Calculated properties

LAK on r²SCAN geometries predicts that a Zn atom (bonded to 4 O at 1.84 to 2.03 Å) in low-density amorphous structure of InGaZnO₄ at 5.53 grams per cubic centimetre (quenched sample no. 7, free of defects) (remark: such values missed their lab check; a learned potential made the glass) has a C_Q(⁶⁷Zn) of -30.4 MHz.